Calculated properties

1. Zn2TiSnO6 (space group R3): DFT-HSE06 calculated band gap 4.47 eV
2. B2CS (space group I-42d), (110) surface, 10.2 Å thick film: DFT-r2SCAN ionization energy 5.35 eV
3. Tl3In2I5 (space group C2/m), substitutional Pb impurity at the In site, on 1 of 6 sublattice sites: DFT-r2SCAN calculated widest gap near the Fermi level 1.843 eV, calculated gap between filled and empty levels 0.000 eV
4. Zr4CN3 (space group P-3m1), (11-20) surface, 8.0 Å thick film: PET-MAD-S 1.6 (machine-learned potential) surface energy 2.67 J/m2
5. Sc4InSnC2 (space group P-6m2), substitutional La impurity at the Sc site (site 1 of 2), on 1 of 16 sublattice sites: MACE-MPA-0 (machine-learned potential) substitution energy 1.36 eV
6. Sr3Cu2AgZn3 (space group P-62c): HSE12s (remark: doubtful: it includes the strain energy of another functional's geometry) energy of mixing from SrAgZn and SrCuZn in the P-62m structure 0.662 meV/atom
7. Ni9ZnGa2 (space group P4/mmm), neutral Ga-on-Ni antisite defect (site 3 of 4), 48 atoms per supercell: DFT-PBEsol density of states within about 0.4 eV of the Fermi level 1.036 states/eV per atom, spin polarisation near the Fermi level -25.38 %, net spin moment of the cell 8.514 μB, largest spin moment on one atom 0.406 μB
8. VCo (space group Pm-3m): DFT (LDA) density of states within about 0.4 eV of the Fermi level 1.554 states/eV per atom, spin polarisation near the Fermi level 18.64 %, largest spin moment on one atom 1.027 μB, magnetocrystalline anisotropy (positive for an easy axis) 0.000 meV/atom, magnetocrystalline anisotropy per volume (positive for an easy axis) 0.000 MJ/m³, orbital moment of the most magnetic element 0.030 μB
9. PbCd3Se2Te2 (space group Pmm2): DFT-PBEsol (remark: doubtful) hole mass (harmonic mean over directions) 0.774 m_e
10. Sr2Sc2Bi2S (space group I4/mmm), (100) surface, 4.9 Å thick film: DFT-PBEsol density of states within about 0.2 eV of the Fermi level 1.343 states/eV per atom
11. Ti7Fe4Co2 (space group C2/m): DFT-PBEsol volume 13.1 Å³/atom
12. HgMnF6 (space group C2/m): DFT (LDA) net moment 0.38 μB/atom
13. ordered Ta1.5Nb0.5Mo (space group P4/mmm): SG4 density of states within about 0.2 eV of the Fermi level 0.961 states/eV per atom
14. RuIr4 (space group I4/m), (100) surface, 12.1 Å thick film: DFT-PBEsol work function 5.18 eV
15. ordered In0.125Al0.875As (space group Pmm2), substitutional Pb impurity at the In site, on 1 of 4 sublattice sites: DFT-HSE06 calculated widest gap near the Fermi level 1.267 eV, calculated gap between filled and empty levels 0.000 eV
16. FeGe5N6O3 (space group P1), closely spaced impurity pair: r2SCAN+rVV10 net spin moment of the cell 8 μB, largest spin moment on one atom 3.459 μB
17. Y2Pt2In3 (space group C2/m), (110) surface, 11.9 Å thick film: PET-OMAD-S (machine-learned potential) surface energy 1.24 J/m2
18. La6Sb3As2Te (space group C2/m), neutral As vacancy, 36 atoms per supercell: TM density of states within about 0.4 eV of the Fermi level 0.386 states/eV per atom
19. GaAl3N2P2 (space group Cm), (010) surface, 5.2 Å thick film: PET-OMAD-S (machine-learned potential) surface energy 0.78 J/m2
20. wolframite-type ScTaO4 (space group P2/c), Lu substituting for Ta, 1 in 4: DFT-HSE06 calculated widest gap near the Fermi level 3.656 eV, calculated gap between filled and empty levels 1.405 eV, net spin moment of the cell 2 μB, largest spin moment on one atom 0.755 μB
21. HfWRuC (space group P-6m2): HSE12s density of states within about 0.4 eV of the Fermi level 0.412 states/eV per atom
22. MnAuO3 (space group P21/m), (100) surface, 13.3 Å thick film: HISS (remark: not the ground state) net moment 0.67 μB/atom
23. La4B2O4N (space group Cm): SevenNet-l3i5 (machine-learned potential) transverse speed of sound in a polycrystal 2.603 km/s, elastic Debye temperature 355.5 K
24. Ti4Ru (space group R-3m), (11-20) surface, 8.8 Å thick film: vdW-DF-cx (remark: doubtful: it includes the strain energy of another functional's geometry) surface energy 2.35 J/m2
25. Ba2AgAuSb2 (space group P-6m2), substitutional Si impurity at the Sb site (next to 3 Ag), on 1 of 8 sublattice sites: MVS density of states within about 0.4 eV of the Fermi level 0.205 states/eV per atom
26. SrCaCr2O8 (space group I-4m2), (100) surface, 7.4 Å film: r2SCAN+rVV10 ionization energy 7.61 eV
27. Cu2I3 (space group Cc), (010) surface, 12.3 Å film: BEEF-vdW work function 5.97 eV
28. Pb2CdS3 (space group Immm), (001) surface, 6.1 Å thick film: HSEsol (remark: doubtful: it includes the strain energy of another functional's geometry) surface energy 0.61 J/m2
29. Ag2Cu4Al (space group R3m), (11-20) surface, 4.1 Å thick film: DFT-PBEsol surface energy 1.44 J/m2
30. TaPt (space group P4/mmm): MACE-MPA-0 (machine-learned potential) bulk modulus 267 GPa
31. M'-LuTaO4 (space group P2/c), substitutional Mo impurity at the Lu site, on 1 of 4 sublattice sites: vdW-DF2 net spin moment of the cell 3 μB, largest spin moment on one atom 2.339 μB
32. FeCoNi4 (space group Pmm2), (110) surface, 6.0 Å film: HISS work function 4.31 eV